Compound, Symmetry, System, Theory, Remark, Result, lab value
La3MgO, "Pm-3m, no. 221", temperature: 1200, PET-MAD, -, "difference between the highest and lowest coefficients of linear thermal expansion along the lattice axes over 300–1200 K, from molecular dynamics with a universal machine-learning interatomic potential 0.0 ppm/K", -
ZnFe6O7, R-3, -, r2SCAN+U, -, volume per atom 10.2 Å³ per atom, -
NbS2Br2, "P-1, no. 2", -, "r2SCAN+D4, averaged at 300 K", -, average hole effective mass 3.11 m_0, -
2H-LiTaS2, P63/mmc, -, DFT (r2SCAN), -, ρ_calc 6.67 g/cm3; decomposition energy (negative if stable) -48 meV per atom; cohesive energy 5.31 eV atom⁻¹, -
Li2PtSi2, "R-3m, no. 166", "wavelength: 633, thickness: 10", DFT (r2SCAN), -, "chroma in the L*a*b* color space 5; total solar absorptance of a smooth, flat surface 47 %; visible light transmittance of a 10 nm thick film 25 %; spectral width of the hyperbolic region 0.00 eV", -
RhHgCd, "Pmmm, no. 47", -, "phonons alone in PBEsol, at 300 K", -, electron mean free path λ (300 K) 27.5 nm, -
La4Yb, "R-3m, no. 166", -, DFT-LDA, -, ΔEf 0.01 eV atom⁻¹, -
lithium fluoroborate, "Cmcm, no. 63", -, r2SCAN+rVV10, -, ρ_calc 2.68 g/cm3; cohesive energy 5.12 eV atom⁻¹, LiBF4 (orthorhombic): density 1.967 g/cm³
RbNH2SO3, "Pbca, no. 61", -, DFT (r2SCAN), -, calculated energy gap 6.08 eV, -
PdPtSe4, "C2/m, no. 12", -, r2SCAN+rVV10, -, total magnetic moment per atom 0.00 μ_B/atom, -
AlB2-type ZrB2, P6/mmm, -, "r2SCAN, for the best-conducting or the mean polarisation", -, lowest plasmon energy (best-conducting or mean polarization) 20.82 eV, -
LiSiBO4, "I-4, no. 82", -, r2SCAN+rVV10, without LO-TO splitting, highest Γ-point phonon frequency 1002 cm^-1, -
RaMg, "Pm-3m, no. 221", -, anisotropic Eliashberg theory in PBEsol, -, superconducting critical temperature Tc (anisotropic Migdal–Eliashberg) 0.0 K, -
NaBi2H2I, "P-3m1, no. 164", -, DFT (r2SCAN), -, ΔEf -0.10 eV atom⁻¹, -
Na2ZnGeS4, I-4, -, r2SCAN+rVV10, -, ρ_calc 2.92 g/cm3; decomposition energy (negative if stable) 14 meV per atom; cohesive energy 3.52 eV atom⁻¹, -
NiAlSi, "P4/nmm, no. 129", -, DFT (r2SCAN), -, ρ_calc 4.56 g/cm3; cohesive energy 4.78 eV atom⁻¹; N(EF) 0.306 per eV per atom, -